Calculated properties

rhombohedral lithium niobate [#161], Fe_Nb, best-case growth conditions for incorporation, μ_Fe = -2.64 eV and μ_Nb = -7.72 eV with the elemental standard states as zero by r2SCAN with HSE06 band edges (remark: not checked against measurements) -> defect formation energy at the valence band maximum (q = -2) 6.57 eV, defect formation energy at the valence band maximum (q = -3) 10.69 eV, ΔHf (EF = E_VBM + Eg/2) 1.54 eV
ruthenium [#194], [2-1-13] tensile deformation with full transverse and shear relaxation by DFT (PBEsol) (remark: past the first instability in r2SCAN) -> true tensile stress σ at ε = 7.5% 29.6 GPa, true tensile stress σ at ε = 10% 33.2 GPa, true tensile stress σ at ε = 11.3% 33.5 GPa, true tensile stress σ at ε = 12.5% 33.3 GPa, true tensile stress σ at ε = 13.1% 32.5 GPa, true tensile stress σ at ε = 13.8% 31.2 GPa
zinc-blende GaAs [F-43m], As on Ga's site next to Ga on As's site, charge -1, spin 1/2, about C3v symmetry, nucleus: As with 1 Ga at 2.49 Å and 3 As at 2.52 to 2.53 Å, part of the defect, 2.52 Å from the atom with the most spin by r2SCAN on HSE06 geometries (remark: this charge is never the stable one; the isotropic part lacks core polarization; in a test radical the isotropic part was over 25% off the all-electron value) -> isotropic part of the ⁷⁵As hyperfine interaction 1931 MHz, axial component T of the As-75 hyperfine tensor (A∥ = a_iso + 2T) 51.2 MHz
bare Al(111), ordered monolayer of the phosphonic acid C12H24F3O3P (R-PO(OH)2 → RPO3H* + ½ H2, R = 12,12,12-trifluorododecyl), 4.84 molecules per nm², 1 per cell by rev-vdW-DF2 (remark: this kind of calculation missed its lab check; such tilts were far too large) -> cant angle of the chains from the surface normal 34 °
α-cristobalite SiO2(101) with a single-silanol density of 4.9 nm⁻², band of the C-C stretch of CH bonded to two C and Ru (mixed with the bend of CH bonded to two C and Ru; the higher in wavenumber of 2 such; 2 modes per cell) at the reacting site before the step O-Ru(C5H5)* + H2O + H2O → O-Ru(OH)* + CpH + H2O (earlier: RuCp2 binds at O-H and loses Cp as CpH), 1.6 nm² surface cell by rev-vdW-DF2 -> average length of the stretching bonds 1.442 Å
fluorinated m-HfO2(001) (7.6 bridging F nm⁻²), further modified with 5.7 nm⁻² of O each replaced by 2 F, recoil ejection of F from the surface, fluorine at a depth of 2.37 Å from the slab's highest atom, attached through 3 F–Hf bonds, recoiling perpendicularly outward, 0 K, 1.06 nm² cell by r2SCAN molecular dynamics (remark: not checked against measurements) -> estimated outward kinetic energy of the ejected F atom after a recoil of 16.62 eV 0.25 eV
α-AlF3(01-12) at its sixfold site, ligand transfer F* + HBr → Br* + HF, which hands Br to a top Al atom (originally bonded to 6 F), 1.92 nm² cell by r2SCAN+rVV10 -> bond length of the newly formed Br–Al bond in the product state 2.31 Å
adlayer of CH3 on Al/Cu-terminated θ-CuAl2(101), supercell area of 1.41 nm² by rev-vdW-DF2 -> work function of the adsorbate-covered surface at 0.7 per nm² 4.54 eV, average QTAIM (Bader) charge per adsorbate at 0.7 nm⁻² -0.68 e, work function of the adsorbate-covered surface at 2.8 per nm² 4.31 eV, average QTAIM (Bader) charge per adsorbate at 2.8 nm⁻² -0.68 e, work function of the adsorbate-covered surface at 4.3 per nm² 4.09 eV, average QTAIM (Bader) charge per adsorbate at 4.3 nm⁻² -0.68 e
dissociation of adsorbed ZnF2 into adsorbed ZnF and F on Pt(111) by optB88-vdW//rev-vdW-DF2 (remark: the same calculation in rev-vdW-DF2 missed its lab check) -> ETS − EIS, with the adsorbed reactant as initial state 0.31 eV, apparent activation barrier, referenced to the gas-phase reactant -0.81 eV
zinc-blende gallium antimonide, O_Sb, total magnetic moment 0 μB for q = +1 and 1 μB for q = 0 by DD-r2SCAN + one-dimensional multiphonon theory with HSE06 coupling (remark: one charge is never the lowest (negative U); from an extrapolated curve; such values missed their lab check badly, and real capture can be far faster) -> hole capture cross-section σp at 300 K via direct multiphonon emission, defect charge q = 0 before capture 4.2e-15 cm²
amorphous Ga-Zn oxide (Ga:Zn = 1:5), Zn atom (bonded to 4 O; 3.88 Å from the defect) (the higher in shift of 2 such) at an O vacancy (charge 0; the missing O was bonded to 4 Zn; nearest metals Zn at 1.5 Å, Zn at 1.5 Å, Zn at 1.9 Å, Zn at 2.4 Å and Zn at 3.4 Å) by DFT (r2SCAN) (remark: not checked against measurements; a learned potential made the glass; with the core hole its sign may differ) -> initial-state contribution to the Zn 1s binding energy shift from the average over Zn atoms in the defect-free film -0.24 eV, defect-induced initial-state shift in the Zn 1s binding energy of the same atom 0.05 eV
amorphous InGaZnO_x (In/Ga/Zn molar ratio 4/2/3), In atom (with a share of the trapped electrons; neighbours O at 2.09, 2.10 and 2.15 Å; nearest metal In at 2.88 Å; 1.86 Å from the defect) at an O vacancy with one H 2.8 Å away (charge -1; as H on metal; the missing O was bonded to 3 In; the metals nearest to the vacant site are In at 1.9 Å, In at 2.0 Å, In at 2.5 Å, In at 3.1 Å and In at 3.2 Å) by LAK on r2SCAN geometries (remark: such values missed their lab check, which had only other elements; a learned potential made the glass; metals trap two of the electrons, and in HSE06 such forms are almost never as stable as charge +1) -> indium-115 quadrupolar coupling C_Q -203 MHz, EFG asymmetry parameter η 0.60
rutile germanium dioxide [#136], N_O-N_O complex, most stable geometry for each charge state by hybrid DFT (HSE06) (remark: the supercell may bias an open shell's anisotropy; not checked against measurements) -> dE_f/dε for biaxial strain in the (001) plane, tension positive, q = 0 -70 meV/%, dE_f/dε for uniaxial stress ∥ [100] (ε > 0 in tension, q = 0, min. over orientations) -22 meV/%, strain derivative of the defect formation energy for uniaxial stress along [100] (tensile strain positive), charge state 0, maximum over defect orientations -16 meV/%
the reaction SiBr2I* → SiBr2* + I* on Sc/Si-terminated ScSi(010) (axes c < a < b) by harmonic transition-state theory on optB88-vdW//rev-vdW-DF2 (remark: the same calculation in rev-vdW-DF2 missed its lab check on barriers; the saddle is mainly another motion than the bond's breaking; further bonds break past the saddle) -> log10 of the forward rate constant in s⁻¹ at 200 °C 11.9, log10 of the forward rate constant in s⁻¹ at 300 °C 12.0, log10 of the forward rate constant in s⁻¹ at 400 °C 12.1, base-10 logarithm of the per-site reverse rate constant in s⁻¹ at 300 °C and unit coverages 0.0
bixbyite indium oxide [#206], Zn_In-Mg_In complex, charge -1, spin 1/2, on the In site with 6 O at a mean 2.18 Å and the In site with 6 O at a mean 2.19 Å, about C1 symmetry, nucleus: O with 1 Zn at 2.10 Å, 1 Mg at 2.12 Å and 2 In at 2.14 to 2.20 Å, 2.87 Å from the atom with the most spin by DD-PBE0 on HSE06 geometries (remark: this charge is never the stable one) -> isotropic part of the ¹⁷O hyperfine tensor -6.44 MHz, A_dip(¹⁷O) (A∥ = A_iso + 2A_dip) -6.89 MHz, ¹⁷O quadrupolar coupling constant CQ -2.54 MHz, net spin within the atom's Voronoi cell 0.039 electrons
reaction Al(dmap)(CH3)2* → Al(CH3)2* + dmap* on Al/Cu-terminated η2-CuAl(001) (axes b < c < a), dmap: 1-dimethylamino-2-propoxide by harmonic transition-state theory on optB88-vdW//rev-vdW-DF2 (remark: the same calculation in rev-vdW-DF2 missed its lab check on barriers; the barrier may be too low, as DFT didn't follow the whole path) -> log10 of the forward rate constant in s⁻¹ at 200 °C 2.9, log10 of the forward rate constant in s⁻¹ at 300 °C 4.7, log10 of the forward rate constant in s⁻¹ at 400 °C 6.0, base-10 logarithm of the per-site reverse rate constant in s⁻¹ at 300 °C and unit coverages 6.0, log10 of the reactive uptake coefficient per gas-surface collision at T = 300 °C 0.0
AlH2I* dissociation to AlH2* + I* on the (110) face of Al-terminated D0₂₃ (ZrAl3-type) ZrAl3 by optB88-vdW//rev-vdW-DF2 (remark: this method puts whole depositions too far uphill) -> ΔrE for separately adsorbed species 0.07 eV
otherwise clean GaN(10-10) surface, reaction B(C2H5)3(g) + NH2* → NH(B(C2H5)2)* + C2H6(g) (exchange with a surface group; the two bonds swap partners) at a surface Ga atom, H* on an N next to the site, 1.32 nm² cell by transition-state theory on RPBE//r2SCAN+rVV10 (remark: not checked against measurements) -> common logarithm of the rate constant in s⁻¹ for going from an intermediate over the barrier at 700 °C 7.5, common logarithm of the rate constant in s⁻¹ for going from an intermediate over the barrier at 900 °C 8.5, common logarithm of the rate constant in s⁻¹ for going from an intermediate over the barrier at 1100 °C 9.2
Nb4N3 [#139], O hopping between interstitial positions, ground state O_N with the N atom pushed out, fast direction lying in (001), p(H2O) = p(H2) = 1 bar, infinite dilution, compound formation suppressed by PBEsol + harmonic transition-state theory on rescaled r2SCAN geometries and vibrations (remark: not checked against measurements; the lowest interstitial has a host atom off its site, which may take a high barrier to reach; in the undisturbed crystal it would dissolve less, bind to vacancies more strongly and perhaps move faster; one saddle of the network is mostly a move of host atoms, with an assumed prefactor; a lower path may have been missed; reaching this path from the most stable site may cost more; beyond the dilute limit, so only a formal value) -> base-10 logarithm of the permeability in atoms per meter per second at 100 °C -23.4, base-10 logarithm of the permeability in atoms per meter per second at 400 °C -3.8, base-10 logarithm of the permeability in atoms per meter per second at 800 °C 5.5
β-silicon nitride, Hf_Si-Ge_Si complex, total magnetic moment 0 μB for q = 0 and 1 μB for q = -1 by HISS (remark: one charge is never the lowest (negative U); the pair isn't bound at some charges; such values missed their lab check) -> PL band width W(0 K) for hole capture by the -1 state 0.60 eV
amorphous Al2O3 surface at a coverage of 7.2 OH per nm², surface O atom (bonded to 3 Al; accepting an H bond from O; 2.9 Å below the adsorbate-free surface's top heavy atom) beside intact adsorbed W(CO)6, θ = 0.90 nm⁻² by r2SCAN on r2SCAN+rVV10 geometries (remark: one small patch, and a learned potential made the glass; the surface is metastable, as it has a lower form; a bond of the surface opens) -> O Bader charge (ground state) -1.62 e, Bader charge on core-ionised O, counting the hole's positive charge -0.93 e
unsupported (001) nanosheet comprising 6 cationic layers of t-Hf0.5Zr0.5O2 (P42/nmc), indexed with a = 3.6 Å, b = 3.6 Å, c = 5.2 Å, alternating Hf/Zr layers, coverage of 4 H2O per 26 Å² surface cell on each side by one-shot HSE06 on r2SCAN+rVV10 orbitals and geometries (remark: not checked against measurements; the bare film is only metastable; it may have no barrier to the lower form; some molecules are loosely bound and turn easily; sensitive to the arrangement of H; only metastable) -> change in ionization potential relative to the bare film (from the bulk VBM, averaged over both surfaces) -0.67 eV
Si3H8* scission to SiH3SiH2SiH2* + H* on Si-terminated PtSi (011) (axis convention b < a < c) precovered by 6.3 Cl nm⁻², supercell area of 1.58 nm² by RPBE//rev-vdW-DF2 (remark: the surface itself rearranges; it binds differently on the clean surface) -> difference in gas-referenced transition-state energy between the covered and clean surfaces (covered − clean) 1.34 eV
reactant complex (RC) of the oxidative addition Pt(CH3)2(g) + PH3(g) → PtH(CH3)2(PH2)(g), singlet state by PW6B95-D3(BJ)//ωB97X-D3(BJ) (remark: not checked against measurements; strong spin-orbit coupling is left out) -> ΔH(298 K) relative to separated reactants -112.9 kJ mol⁻¹